DFT results

Crystal  System  Functional  Remark  Result
polar orthorhombic (Pca21) HfO₂ with Sc on 12.5% of the cation sites and compensating vacancies on 3.12% of the O sites  clamped to the polar phase's (001) plane at -2% biaxial strain, in its own lowest orientation, one quasi-random Hf28Sc4O62 cell  r²SCAN+rVV10  -  Sc effective coordination number 6.0; mean bond length around Sc 2.120 angstrom; Hf effective coordination number 6.6; mean bond length around Hf 2.121 angstrom; O effective coordination number 3.4; mean bond length around O 2.120 angstrom
polar orthorhombic (Pca21) ZrO2 with Sc on 12.5% of the cation sites and compensating vacancies on 3.12% of the O sites  clamped to the polar phase's (111) plane at 0% biaxial strain, in its own lowest orientation, one quasi-random Zr28Sc4O62 cell  r²SCAN+rVV10  the best-oriented polar phase is strongly distorted  Sc effective coordination number 6.2; mean bond length around Sc 2.136 angstrom; Zr effective coordination number 6.5; mean bond length around Zr 2.140 angstrom; O effective coordination number 3.4; mean bond length around O 2.141 angstrom
monoclinic P21/c HfO₂ co-doped with Sc (12.5%) and W (6.25%) on the cation sublattice  stress-free, one quasi-random Hf26Sc4W2O64 cell  r²SCAN+rVV10  -  Sc effective coordination number 6.6; mean bond length around Sc 2.145 angstrom; Hf effective coordination number 6.7; mean bond length around Hf 2.121 angstrom; W effective coordination number 6.2; mean bond length around W 1.967 angstrom
Sc+V co-substituted HfO₂ with the tetragonal P42/nmc structure (cation-site fractions: 3.12% Sc, 3.12% V)  stress-free, one quasi-random Hf30ScVO64 cell  r²SCAN+rVV10  -  Sc effective coordination number 6.4; mean bond length around Sc 2.160 angstrom; Hf effective coordination number 6.5; mean bond length around Hf 2.131 angstrom; V effective coordination number 4.0; mean bond length around V 1.740 angstrom